We ran HSE06 on r2SCAN geometries on cleavage through a sheet of P on Si sites in the (100) plane of Si (space group Fd-3m) (1.69 P per nm² or 1 per 4 primitive cells of the plane, neutral cell, cut between atomic planes 1.36 Å apart) (remark: not checked against measurements) and found that its relaxed ΔW_sep per P atom (bulk-to-surface E_seg, negative if embrittling) is -1.52 eV, its relaxed (W_sep − W_sep,pure)/W_sep,pure is -14.3 % and its relaxed W_sep (total for the two surfaces) is 2.46 J m⁻².

When (111) cleavage with P replacing Cu atoms at the fracture plane in copper (space group Fm-3m, No. 225) (phosphorus sheet concentration 4.52/nm², equivalent to 1 in every 4 primitive planar cells, neutral supercell, split at an interlayer distance of 2.06 Å) is calculated with r2SCAN (remark: this method missed its lab check), the relaxed ΔW_sep per P atom (bulk-to-surface E_seg, negative if embrittling) is -0.96 eV and the relaxed (W_sep − W_sep,pure)/W_sep,pure is -22.0 %.